First-principles data

- CoTiO3 (R-3, no. 148): r²SCAN+D3 (remark: the highest polar mode's) TO phonon at Γ 675 cm⁻¹
- zinc-blende InP (F-43m): PET-MAD, harmonic, on a structure that the potential relaxed and DFT didn't TO phonon at Γ 292 cm⁻¹ [experiment: zone-centre TO phonon 307 cm⁻¹ (ZnS structure, infrared reflectivity oscillator fit)]
- EuF2 (Fm-3m, no. 225): revPBE+D3 TO phonon at Γ 162 cm⁻¹ [experiment: zone-centre TO phonon 203 cm⁻¹ (fluorite, 80 K)]
- cubic perovskite KCoF3: LAK (remark: the highest polar mode's) TO phonon at Γ 453 cm⁻¹
- rock-salt NaBr (Fm-3m, no. 225): r²SCANh TO phonon at Γ 138 cm⁻¹ [experiment: zone-centre TO phonon 137 cm⁻¹ (NaCl type, infrared absorption)]
- rock-salt PbTe (Fm-3m, no. 225): revPBE (remark: negative for an imaginary frequency, though too near zero to be told from a real one) TO phonon at Γ -8.88 cm⁻¹ [experiment: zone-centre TO phonon 32.2 cm⁻¹ (300 K)]
- Ca12Al14O33 (I-4, no. 82): DFT (PBEsol) (remark: the highest polar mode's) TO phonon at Γ 910 cm⁻¹
- 1T-PtS2: HSE06 hybrid DFT (remark: it relaxed far from the starting structure; the highest polar mode's) TO phonon at Γ 347 cm⁻¹
- 1T-ZrS2: PBE+D3 (remark: the highest polar mode's) TO phonon at Γ 323 cm⁻¹
- rhombohedral CrBr3: DFT-LDA (remark: the highest polar mode's) TO phonon at Γ 305 cm⁻¹
- rock-salt MgS (Fm-3m): r2SCAN meta-GGA TO phonon at Γ 236 cm⁻¹ [experiment: zone-centre TO phonon 251 cm⁻¹ (NaCl type)]
- TiN: OFR2 TO phonon at Γ 532 cm⁻¹
- double perovskite Cs2NaFeCl6 (Fm-3m, no. 225): PBE0 (remark: the highest polar mode's) TO phonon at Γ 247 cm⁻¹
- γ-CuBr (F-43m, no. 216): LAK TO phonon at Γ 116 cm⁻¹ [experiment: zone-centre TO phonon 135 cm⁻¹ (zincblende, 40 K)]
- rock-salt AgBr (Fm-3m): r²SCAN+D3 TO phonon at Γ 90.3 cm⁻¹ [experiment: zone-centre TO phonon 79 cm⁻¹ (NaCl type)]
- rock-salt NaF (Fm-3m): revPBE TO phonon at Γ 199 cm⁻¹ [experiment: zone-centre TO phonon 246 cm⁻¹ (far-infrared spectroscopy)]
- CuCrO2 (R-3m): PBE+U (remark: the highest polar mode's) TO phonon at Γ 650 cm⁻¹
- LiV3O8 (P21/m, no. 11): B3LYP (remark: the highest polar mode's) TO phonon at Γ 1070 cm⁻¹
- PbF2 (Fm-3m, no. 225): vdW-DF-cx TO phonon at Γ 112 cm⁻¹ [experiment: zone-centre TO phonon 102 cm⁻¹ (fluorite, infrared-active F1u mode)]
- B1 CaSe: optB86b-vdW TO phonon at Γ 183 cm⁻¹ [experiment: zone-centre TO phonon 168 cm⁻¹]
- fluorite CdF2 (Fm-3m, no. 225): PBE0 TO phonon at Γ 205 cm⁻¹ [experiment: zone-centre TO phonon 202 cm⁻¹ (fluorite, single crystal, 295 K)]
- ErPO4 (I41/amd, no. 141): r²SCAN+D4 (remark: the highest polar mode's) TO phonon at Γ 1070 cm⁻¹
- CdCl2 (R-3m, no. 166): PBE0 (remark: the highest polar mode's) TO phonon at Γ 208 cm⁻¹
- TmPO4 (I41/amd, no. 141): r2SCAN meta-GGA (remark: the highest polar mode's) TO phonon at Γ 1064 cm⁻¹